Relaxed structures from a DFT study of interstitial Be at the threading edge (a-type) dislocation in AlN (P63mc)

They can include metastable forms and reference structures, such as a clean host or a free molecule. Learned potentials proposed many of the starting structures, and made any amorphous part.

The defect in the dipole's cell (Al340BeN340, charge -2), relaxed in r2SCAN:
681
Lattice="26.4386 0 -0.0002 1.6211 26.9622 -0.0001 0 0 9.9566" pbc="T T T"
Al 17.785 13.77 0
Al 19.302 16.428 0.006
Al 16.399 16.666 0.007
Al 13.46 16.852 0.001
Al 20.885 19.077 0.045
Al 18.012 19.333 0.018
Al 15.04 19.512 0.01
Al 16.827 22.124 0.011
Al 13.686 22.266 0
Al 20.041 21.863 0.059
N 8.981 9.048 1.822
N 22.187 16.286 1.83
N 25.086 16.426 1.814
N 1.545 16.676 1.839
N 23.585 19.06 1.775
N 26.421 19.328 1.797
N 2.926 19.511 1.843
N 24.485 21.843 1.813
N 27.599 22.099 1.831
N 18.922 0.141 1.899
N 22.193 0.12 1.892
N 15.595 0.341 1.903
N 25.519 0.273 1.885
N 2.405 0.455 1.885
N 5.711 0.618 1.892
N 12.272 0.559 1.902
N 8.989 0.674 1.899
N 20.572 2.795 1.893
N 23.804 2.821 1.89
N 0.65 2.95 1.889
N 17.335 2.87 1.899
N 3.969 3.125 1.892
N 14.033 3.054 1.902
N 7.327 3.319 1.899
N 10.676 3.287 1.902
N 19.015 5.499 1.894
N 22.186 5.471 1.889
N 25.371 5.525 1.889
N 15.816 5.61 1.901
N 2.165 5.66 1.893
N 12.535 5.826 1.909
N 5.468 5.878 1.903
N 8.986 6.242 1.933
N 20.659 8.183 1.884
N 23.718 8.189 1.879
N 17.619 8.265 1.889
N 26.769 8.286 1.877
N 14.628 8.434 1.887
N 3.332 8.471 1.874
N 11.75 8.713 1.862
N 6.204 8.758 1.853
N 19.209 10.949 1.881
N 22.187 10.894 1.871
N 25.168 10.956 1.865
N 1.679 11.127 1.865
N 16.266 11.109 1.886
N 13.366 11.342 1.88
N 4.584 11.37 1.864
N 7.484 11.608 1.856
N 10.478 11.596 1.862
N 20.712 13.627 1.87
N 23.66 13.625 1.851
N 17.79 13.785 1.886
N 26.587 13.787 1.85
N 3.058 14.018 1.858
N 14.886 14.008 1.888
N 5.987 14.222 1.862
N 11.968 14.214 1.878
N 8.98 14.289 1.869
N 19.294 16.442 1.884
N 16.399 16.682 1.896
N 4.484 16.867 1.857
N 13.465 16.869 1.888
N 7.474 16.966 1.869
N 10.481 16.966 1.879
N 20.833 19.104 1.942
N 17.979 19.342 1.902
N 15.027 19.526 1.897
N 5.935 19.626 1.865
N 12.018 19.635 1.888
N 8.978 19.669 1.878
N 16.823 22.117 1.908
N 4.278 22.236 1.863
N 7.413 22.321 1.878
N 10.547 22.332 1.889
N 13.681 22.263 1.898
N 22.168 24.331 1.896
N 18.752 24.587 1.912
N 25.607 24.555 1.86
N 2.492 24.762 1.87
N 15.438 24.818 1.905
N 5.752 24.909 1.88
N 8.98 24.983 1.89
N 12.195 24.954 1.898
N 20.044 21.857 2
Al 23.673 15.407 2.443
Al 26.59 15.586 2.439
Al 22.233 18.039 2.438
Al 25.057 18.215 2.392
Al 1.486 18.477 2.427
Be 23.687 20.555 2.43
Al 26.12 21.103 2.4
Al 2.742 21.289 2.439
Al 24.004 23.553 2.415
Al 27.32 23.85 2.434
Al 22.19 1.927 2.468
Al 18.947 1.953 2.472
Al 15.653 2.136 2.478
Al 25.47 2.057 2.467
Al 2.341 2.236 2.47
Al 5.673 2.415 2.472
Al 12.321 2.358 2.479
Al 8.995 2.482 2.476
Al 20.595 4.593 2.475
Al 23.787 4.618 2.472
Al 0.575 4.736 2.473
Al 17.396 4.669 2.479
Al 14.14 4.843 2.484
Al 3.853 4.906 2.477
Al 7.225 5.108 2.496
Al 10.793 5.071 2.506
Al 19.113 7.298 2.482
Al 22.19 7.269 2.477
Al 25.273 7.322 2.475
Al 1.901 7.449 2.477
Al 16.06 7.406 2.487
Al 4.898 7.638 2.482
Al 13.063 7.594 2.489
Al 7.713 7.938 2.494
Al 10.223 7.903 2.492
Al 20.685 9.979 2.479
Al 23.696 9.986 2.471
Al 17.692 10.063 2.485
Al 26.692 10.085 2.469
Al 14.74 10.235 2.485
Al 3.209 10.269 2.47
Al 6.11 10.529 2.472
Al 11.837 10.492 2.479
Al 8.976 10.745 2.475
Al 19.216 12.74 2.482
Al 22.19 12.683 2.469
Al 25.164 12.75 2.458
Al 1.663 12.928 2.459
Al 16.278 12.908 2.487
Al 13.367 13.134 2.484
Al 4.576 13.159 2.466
Al 10.456 13.348 2.482
Al 7.494 13.358 2.476
Al 20.715 15.407 2.475
Al 17.788 15.578 2.492
Al 3.057 15.815 2.453
Al 14.881 15.805 2.491
Al 5.995 15.998 2.468
Al 11.949 15.99 2.486
Al 8.974 16.06 2.478
Al 19.337 18.219 2.503
Al 16.453 18.481 2.498
Al 4.447 18.653 2.455
Al 7.459 18.747 2.47
Al 10.487 18.748 2.48
Al 13.495 18.656 2.489
Al 18.316 21.107 2.5
Al 15.208 21.308 2.489
Al 5.857 21.409 2.459
Al 12.093 21.42 2.481
Al 8.977 21.454 2.472
Al 20.387 23.634 2.491
Al 17.036 23.89 2.485
Al 4.149 24.012 2.452
Al 13.784 24.048 2.48
Al 7.376 24.107 2.465
Al 10.577 24.12 2.474
Al 22.186 26.175 2.46
Al 25.513 26.325 2.456
Al 18.842 26.38 2.475
Al 2.4 26.532 2.46
Al 15.512 26.607 2.478
Al 5.705 26.694 2.464
Al 12.228 26.75 2.476
Al 8.977 26.778 2.47
Al 21.242 20.659 2.979
N 23.026 20.726 3.921
N 7.684 7.842 4.344
N 10.257 7.819 4.346
N 8.975 10.714 4.331
N 25.172 12.726 4.344
N 1.678 12.903 4.348
N 7.503 13.336 4.35
N 23.662 15.378 4.324
N 26.595 15.562 4.326
N 3.072 15.79 4.341
N 22.11 17.986 4.298
N 25.014 18.198 4.271
N 1.481 18.452 4.317
N 4.449 18.641 4.347
N 26.036 21.084 4.3
N 2.723 21.29 4.343
N 23.943 23.68 4.328
N 18.938 1.982 4.386
N 22.19 1.958 4.38
N 25.474 2.093 4.376
N 15.647 2.163 4.39
N 2.345 2.268 4.379
N 5.679 2.444 4.386
N 12.313 2.387 4.394
N 8.995 2.507 4.391
N 20.595 4.608 4.38
N 23.788 4.636 4.377
N 17.396 4.685 4.385
N 0.574 4.758 4.377
N 3.85 4.929 4.383
N 14.141 4.863 4.391
N 7.238 5.138 4.393
N 10.771 5.108 4.396
N 19.116 7.293 4.375
N 22.19 7.268 4.371
N 25.27 7.32 4.367
N 1.887 7.442 4.364
N 16.071 7.395 4.376
N 4.866 7.612 4.36
N 13.091 7.568 4.369
N 17.683 10.043 4.374
N 20.681 9.962 4.368
N 23.697 9.971 4.36
N 26.697 10.068 4.357
N 3.215 10.247 4.358
N 14.731 10.211 4.374
N 6.115 10.498 4.351
N 11.832 10.463 4.361
N 19.196 12.709 4.369
N 22.184 12.657 4.354
N 16.254 12.877 4.376
N 4.592 13.133 4.352
N 13.349 13.108 4.372
N 10.446 13.325 4.357
N 20.68 15.361 4.356
N 17.749 15.534 4.379
N 14.857 15.778 4.38
N 6.006 15.979 4.352
N 8.973 16.044 4.361
N 11.935 15.971 4.37
N 19.237 18.149 4.376
N 16.411 18.454 4.389
N 13.476 18.641 4.381
N 7.461 18.74 4.361
N 10.481 18.739 4.372
N 18.221 21.102 4.407
N 15.181 21.309 4.397
N 5.854 21.413 4.362
N 12.086 21.422 4.384
N 8.976 21.457 4.373
N 20.378 23.617 4.413
N 17.026 23.914 4.403
N 27.31 23.878 4.35
N 4.151 24.033 4.363
N 7.379 24.123 4.374
N 10.577 24.135 4.383
N 13.779 24.066 4.392
N 22.165 26.224 4.385
N 18.835 26.407 4.393
N 25.514 26.377 4.371
N 2.404 26.567 4.371
N 15.505 26.638 4.393
N 5.711 26.722 4.377
N 8.98 26.801 4.383
N 12.226 26.773 4.389
Al 22.199 0.134 4.948
Al 12.547 5.832 4.945
Al 5.448 5.885 4.937
Al 8.978 6.297 4.862
Al 8.978 8.99 4.944
Al 23.663 13.626 4.949
Al 26.589 13.79 4.943
Al 3.064 14.007 4.948
Al 25.065 16.453 4.926
Al 1.532 16.67 4.931
Al 4.477 16.856 4.949
Al 23.471 19.091 4.878
Al 26.343 19.314 4.906
Al 2.883 19.499 4.937
Al 24.262 21.848 4.871
Al 27.497 22.077 4.932
Al 4.238 22.234 4.946
Al 22.188 24.363 4.95
Al 2.463 24.766 4.944
Al 18.924 0.161 4.96
Al 25.511 0.289 4.951
Al 15.6 0.359 4.966
Al 2.394 0.473 4.954
Al 5.706 0.635 4.957
Al 12.273 0.579 4.965
Al 8.987 0.689 4.961
Al 20.575 2.805 4.959
Al 23.807 2.835 4.955
Al 17.337 2.886 4.962
Al 0.645 2.969 4.955
Al 3.962 3.146 4.956
Al 14.036 3.074 4.962
Al 7.324 3.34 4.953
Al 10.676 3.312 4.955
Al 19.022 5.505 4.962
Al 22.188 5.478 4.96
Al 25.367 5.535 4.956
Al 15.828 5.617 4.961
Al 2.15 5.671 4.952
Al 20.662 8.18 4.965
Al 23.718 8.189 4.96
Al 17.625 8.256 4.97
Al 26.763 8.284 4.958
Al 14.635 8.418 4.971
Al 3.321 8.46 4.96
Al 6.205 8.723 4.955
Al 11.746 8.679 4.961
Al 19.206 10.935 4.972
Al 22.189 10.888 4.963
Al 25.172 10.953 4.955
Al 1.682 11.119 4.954
Al 16.258 11.089 4.974
Al 13.354 11.32 4.971
Al 4.591 11.353 4.957
Al 7.491 11.582 4.961
Al 10.464 11.569 4.965
Al 20.707 13.61 4.969
Al 17.777 13.758 4.978
Al 14.871 13.986 4.976
Al 5.992 14.207 4.958
Al 11.952 14.195 4.972
Al 8.975 14.275 4.964
Al 22.174 16.281 4.958
Al 19.273 16.399 4.987
Al 16.386 16.659 4.983
Al 13.453 16.852 4.978
Al 7.467 16.957 4.961
Al 10.472 16.956 4.97
Al 20.744 19.014 4.976
Al 17.954 19.314 5.002
Al 15.016 19.513 4.988
Al 5.915 19.62 4.955
Al 12.011 19.628 4.977
Al 8.968 19.665 4.966
Al 19.928 21.783 4.968
Al 16.795 22.123 4.995
Al 7.397 22.324 4.959
Al 10.541 22.336 4.969
Al 13.673 22.268 4.979
Al 18.766 24.595 4.975
Al 25.57 24.556 4.953
Al 15.443 24.837 4.974
Al 5.738 24.92 4.953
Al 8.974 24.995 4.961
Al 12.195 24.968 4.968
N 23.508 19.059 6.706
N 24.418 21.927 6.704
N 11.75 8.713 6.84
N 6.204 8.758 6.831
N 8.981 9.048 6.8
N 22.186 10.893 6.85
N 25.168 10.957 6.843
N 1.678 11.129 6.843
N 4.584 11.371 6.842
N 7.484 11.609 6.834
N 10.478 11.596 6.84
N 20.707 13.619 6.849
N 23.658 13.623 6.827
N 26.584 13.793 6.828
N 3.057 14.02 6.836
N 5.986 14.223 6.841
N 8.979 14.289 6.847
N 22.171 16.268 6.822
N 25.075 16.439 6.798
N 1.54 16.679 6.817
N 4.481 16.867 6.835
N 7.472 16.966 6.848
N 20.79 19.028 6.813
N 26.389 19.328 6.776
N 2.908 19.507 6.821
N 5.928 19.624 6.843
N 27.547 22.082 6.812
N 4.26 22.231 6.84
N 2.485 24.756 6.848
N 18.919 0.146 6.88
N 22.191 0.127 6.867
N 15.595 0.34 6.88
N 25.521 0.282 6.864
N 2.403 0.454 6.863
N 5.71 0.617 6.87
N 12.272 0.558 6.88
N 8.988 0.673 6.877
N 20.571 2.797 6.871
N 23.804 2.824 6.868
N 17.334 2.871 6.878
N 0.651 2.953 6.868
N 3.969 3.124 6.87
N 14.033 3.053 6.88
N 7.327 3.319 6.877
N 10.676 3.287 6.88
N 19.015 5.5 6.872
N 22.186 5.472 6.867
N 25.372 5.526 6.867
N 15.816 5.61 6.88
N 2.165 5.661 6.871
N 12.535 5.826 6.887
N 5.468 5.878 6.881
N 8.986 6.242 6.911
N 20.659 8.182 6.862
N 23.718 8.19 6.857
N 17.619 8.264 6.867
N 26.769 8.287 6.855
N 14.628 8.433 6.865
N 3.331 8.472 6.852
N 19.208 10.946 6.86
N 16.265 11.108 6.865
N 13.366 11.342 6.858
N 17.787 13.781 6.865
N 14.885 14.008 6.866
N 11.967 14.215 6.856
N 19.282 16.434 6.868
N 16.395 16.682 6.873
N 13.463 16.869 6.866
N 10.479 16.967 6.857
N 17.975 19.343 6.893
N 15.023 19.526 6.876
N 12.016 19.635 6.867
N 8.975 19.668 6.857
N 20.022 21.863 6.851
N 16.827 22.114 6.894
N 7.407 22.319 6.856
N 10.545 22.331 6.868
N 13.681 22.262 6.878
N 22.155 24.346 6.88
N 18.751 24.585 6.888
N 25.606 24.583 6.862
N 15.438 24.817 6.882
N 5.749 24.906 6.858
N 8.978 24.982 6.868
N 12.195 24.954 6.876
Al 25.96 21.101 7.35
Al 22.188 1.931 7.446
Al 25.472 2.062 7.447
Al 2.34 2.235 7.448
Al 23.696 9.986 7.45
Al 26.692 10.086 7.447
Al 3.208 10.27 7.448
Al 22.189 12.682 7.447
Al 25.164 12.751 7.436
Al 1.66 12.931 7.437
Al 4.574 13.16 7.444
Al 23.672 15.408 7.423
Al 26.58 15.598 7.419
Al 3.052 15.819 7.432
Al 5.992 15.999 7.447
Al 22.229 18.036 7.418
Al 24.987 18.268 7.37
Al 1.457 18.483 7.41
Al 4.435 18.655 7.433
Al 7.455 18.748 7.448
Al 2.705 21.287 7.412
Al 5.846 21.408 7.435
Al 8.974 21.454 7.449
Al 23.984 23.536 7.417
Al 27.306 23.837 7.412
Al 4.143 24.008 7.429
Al 7.373 24.105 7.443
Al 22.183 26.182 7.443
Al 25.513 26.34 7.442
Al 2.396 26.529 7.437
Al 5.703 26.692 7.442
Al 8.976 26.777 7.448
Al 18.946 1.955 7.452
Al 15.652 2.136 7.456
Al 5.673 2.414 7.45
Al 12.32 2.358 7.457
Al 8.994 2.482 7.454
Al 20.595 4.595 7.454
Al 23.787 4.619 7.451
Al 0.576 4.738 7.452
Al 17.396 4.67 7.458
Al 14.14 4.843 7.462
Al 3.853 4.905 7.455
Al 7.225 5.108 7.475
Al 10.793 5.071 7.484
Al 19.113 7.298 7.46
Al 22.19 7.27 7.455
Al 25.274 7.323 7.453
Al 1.901 7.45 7.455
Al 16.06 7.405 7.465
Al 4.897 7.638 7.46
Al 13.062 7.593 7.468
Al 7.712 7.938 7.472
Al 10.223 7.903 7.47
Al 20.685 9.978 7.457
Al 17.691 10.062 7.464
Al 14.739 10.235 7.464
Al 6.109 10.529 7.45
Al 11.837 10.492 7.458
Al 8.976 10.745 7.453
Al 19.213 12.736 7.463
Al 16.276 12.907 7.466
Al 13.366 13.134 7.463
Al 10.455 13.348 7.46
Al 7.493 13.359 7.454
Al 20.705 15.396 7.462
Al 17.78 15.573 7.474
Al 14.879 15.805 7.469
Al 11.948 15.99 7.464
Al 8.972 16.06 7.457
Al 19.325 18.208 7.503
Al 16.448 18.481 7.481
Al 10.485 18.748 7.459
Al 13.493 18.656 7.469
Al 21.274 20.639 7.543
Al 18.328 21.11 7.497
Al 15.209 21.307 7.472
Al 12.093 21.42 7.46
Al 20.383 23.629 7.455
Al 17.035 23.892 7.466
Al 13.783 24.049 7.459
Al 10.576 24.12 7.452
Al 18.841 26.381 7.454
Al 15.512 26.607 7.457
Al 12.228 26.75 7.454
N 25.071 18.169 9.244
N 22.19 7.268 9.349
N 25.27 7.32 9.345
N 1.887 7.44 9.342
N 4.867 7.612 9.338
N 13.092 7.569 9.347
N 7.685 7.842 9.322
N 10.257 7.819 9.324
N 20.681 9.964 9.346
N 23.697 9.97 9.339
N 26.699 10.066 9.335
N 3.217 10.245 9.336
N 6.116 10.497 9.329
N 11.833 10.464 9.34
N 8.976 10.715 9.309
N 19.203 12.717 9.349
N 22.187 12.658 9.333
N 25.176 12.72 9.323
N 1.682 12.898 9.326
N 4.594 13.132 9.33
N 7.504 13.336 9.328
N 10.448 13.326 9.335
N 20.702 15.378 9.338
N 23.68 15.366 9.301
N 26.612 15.548 9.304
N 3.079 15.788 9.32
N 6.01 15.979 9.33
N 8.977 16.044 9.339
N 11.941 15.972 9.349
N 22.221 18.026 9.296
N 1.506 18.452 9.298
N 4.462 18.64 9.324
N 7.468 18.739 9.339
N 21.213 20.716 9.315
N 26.149 21.104 9.251
N 2.763 21.293 9.318
N 5.868 21.414 9.338
N 23.944 23.576 9.347
N 27.329 23.888 9.329
N 4.159 24.037 9.342
N 2.407 26.572 9.348
N 18.941 1.98 9.366
N 22.191 1.956 9.359
N 25.473 2.089 9.356
N 15.645 2.167 9.368
N 2.345 2.27 9.357
N 5.68 2.444 9.365
N 12.313 2.388 9.372
N 8.995 2.507 9.369
N 20.595 4.608 9.359
N 23.788 4.635 9.355
N 17.397 4.685 9.364
N 0.573 4.756 9.355
N 3.85 4.929 9.361
N 14.141 4.865 9.369
N 7.239 5.138 9.371
N 10.771 5.109 9.374
N 19.116 7.294 9.353
N 16.072 7.396 9.354
N 17.685 10.046 9.353
N 14.733 10.213 9.353
N 16.261 12.884 9.356
N 13.352 13.11 9.351
N 17.77 15.552 9.36
N 14.868 15.783 9.359
N 19.338 18.195 9.381
N 16.451 18.463 9.37
N 13.493 18.642 9.361
N 10.489 18.739 9.35
N 18.299 21.134 9.406
N 15.202 21.309 9.376
N 12.095 21.421 9.362
N 8.983 21.457 9.351
N 20.362 23.668 9.389
N 17.027 23.921 9.38
N 7.383 24.124 9.352
N 10.58 24.135 9.361
N 13.782 24.066 9.37
N 22.177 26.215 9.367
N 18.83 26.42 9.37
N 25.508 26.364 9.355
N 15.505 26.639 9.371
N 5.713 26.725 9.354
N 8.981 26.801 9.361
N 12.226 26.773 9.367
Al 8.978 6.298 9.841
Al 23.592 19.225 9.829
Al 24.354 21.647 9.85
Al 22.2 0.13 9.929
Al 18.928 0.155 9.935
Al 25.509 0.283 9.929
Al 15.599 0.364 9.944
Al 2.396 0.476 9.932
Al 5.707 0.637 9.935
Al 12.273 0.579 9.944
Al 8.988 0.689 9.939
Al 20.577 2.804 9.938
Al 23.807 2.834 9.933
Al 17.338 2.885 9.94
Al 0.644 2.967 9.933
Al 3.962 3.147 9.934
Al 14.035 3.075 9.941
Al 7.324 3.341 9.931
Al 10.676 3.313 9.934
Al 19.023 5.505 9.941
Al 22.188 5.478 9.938
Al 25.367 5.534 9.934
Al 15.829 5.617 9.939
Al 2.15 5.67 9.93
Al 12.547 5.833 9.923
Al 5.448 5.885 9.915
Al 20.663 8.181 9.944
Al 23.718 8.189 9.938
Al 17.625 8.258 9.948
Al 26.764 8.283 9.936
Al 14.636 8.419 9.95
Al 3.322 8.459 9.938
Al 6.206 8.723 9.933
Al 11.747 8.68 9.939
Al 8.978 8.99 9.923
Al 19.208 10.94 9.95
Al 22.19 10.889 9.941
Al 25.173 10.95 9.933
Al 1.684 11.116 9.932
Al 13.356 11.322 9.949
Al 4.592 11.352 9.935
Al 7.491 11.582 9.939
Al 10.465 11.569 9.944
Al 20.716 13.622 9.947
Al 23.668 13.623 9.927
Al 26.594 13.782 9.919
Al 3.066 14.006 9.925
Al 5.994 14.207 9.935
Al 8.976 14.275 9.943
Al 22.21 16.307 9.917
Al 25.083 16.445 9.885
Al 1.538 16.671 9.905
Al 4.482 16.857 9.926
Al 7.471 16.957 9.939
Al 10.476 16.956 9.949
Al 26.366 19.328 9.856
Al 2.9 19.503 9.911
Al 5.924 19.621 9.932
Al 8.974 19.665 9.944
Al 27.558 22.09 9.884
Al 4.261 22.239 9.922
Al 7.406 22.325 9.936
Al 10.547 22.335 9.947
Al 22.191 24.338 9.921
Al 25.571 24.526 9.905
Al 2.472 24.775 9.92
Al 5.743 24.923 9.931
Al 8.977 24.995 9.939
Al 12.197 24.967 9.947
Al 16.261 11.093 9.953
Al 14.875 13.989 9.955
Al 11.954 14.195 9.95
Al 12.021 19.627 9.955
Al 18.765 24.611 9.95
Al 15.445 24.837 9.953
